DFT (r2SCAN) gives monoclinic SiO2 (silica) [C2/c, no. 15] (-2.25% [100] uniaxial strain, lateral dimensions fixed) an electron effective mass of 0.53 m_e. In experiments on SiO2 (amorphous), the electron mass is 0.5 m_e (film, tunnelling effective mass, thermally grown thin oxide, Fowler-Nordheim tunnelling).